Computed values

r2SCAN meta-GGA run on Ba2PtO3 in Immm finished: shear modulus = 50 GPa, Young's modulus = 128 GPa
r2SCAN+D4 run on orthorhombic GeS in Pnma finished: shear modulus = 25 GPa, Young's modulus = 58 GPa
r2SCAN meta-GGA run on ordered Sn₀.₅Ge₀.₅Te in Pmc2₁, #26 finished: shear modulus = 13 GPa, Young's modulus = 31 GPa
r2SCAN meta-GGA run on HfMo₂O₈ in P-3m1, #164 finished: shear modulus = 14 GPa, Young's modulus = 37 GPa
r2SCAN meta-GGA run on Cu₂GaO₄ in R-3m, #166 finished: shear modulus = 30 GPa, Young's modulus = 86 GPa
r2SCAN+U run on Rb₂NiF₅ in P4/mmm, #123 finished: shear modulus = 16 GPa, Young's modulus = 41 GPa
r2SCAN meta-GGA run on ZnCr₂N₃ in Immm, #71 finished: shear modulus = 124 GPa, Young's modulus = 316 GPa
r2SCAN meta-GGA run on YBiHf₂O₇ in Cc, #9 finished: shear modulus = 71 GPa, Young's modulus = 169 GPa
r2SCAN meta-GGA run on Ni₃B in R-3c, #167 finished: shear modulus = 56 GPa, Young's modulus = 154 GPa
r2SCAN meta-GGA run on LiCu₂S₂ in I-42d, #122 finished: shear modulus = 39 GPa, Young's modulus = 100 GPa
r2SCAN meta-GGA run on TiZn₃Si in P4/nmm, #129 finished: shear modulus = 27 GPa, Young's modulus = 76 GPa
r2SCAN+rVV10 run on Ag₂GeTe₂Se in Cmc2₁, #36 finished: shear modulus = 13 GPa, Young's modulus = 35 GPa
r2SCAN+rVV10 run on MgSb2 in I4122 finished: shear modulus = 14 GPa, Young's modulus = 37 GPa
r2SCAN+D4 run on PtO₂ in R-3m, #166 finished: shear modulus = 50 GPa, Young's modulus = 126 GPa
r2SCAN meta-GGA run on Ta₃Re₂B₂ in Cmmm, #65 finished: shear modulus = 202 GPa, Young's modulus = 500 GPa
r2SCAN meta-GGA run on TiTaB₂ in Pmc2₁, #26 finished: shear modulus = 216 GPa, Young's modulus = 506 GPa